Simulation summary

Crystal  Theory  Remark  Result
CCHCHCHO* → CCHCCHO* + H* on Mo(321)  r2SCAN+rVV10//rev-vdW-DF2  the same calculation in rev-vdW-DF2 missed its lab check  activation barrier from the adsorbed reactant 0.64 eV
the reaction CF2O* → CF2* + O* on Rh(111)  optB88-vdW//rev-vdW-DF2  the same calculation in rev-vdW-DF2 missed its lab check  activation barrier from the adsorbed reactant 0.95 eV; energy of the transition state relative to the gas-phase reactant 0.34 eV
fragmentation of surface-bound Al(N(CH₃)₂)Br₂ into AlBr₂ and N(CH₃)₂ adsorbates on the aluminum-terminated (110) facet of Al₃Ti  rev-vdW-DF2  this method missed its lab check  activation barrier from the adsorbed reactant 0.89 eV; energy of the transition state relative to the gas-phase reactant -1.68 eV
AlH₂(CH₃)* → AlH(CH₃)* + H* on Al/Sc-terminated Al₃Sc(111)  r2SCAN+rVV10//rev-vdW-DF2  the same calculation in rev-vdW-DF2 missed its lab check  activation barrier from the adsorbed reactant 0.00 eV; energy of the transition state relative to the gas-phase reactant -2.18 eV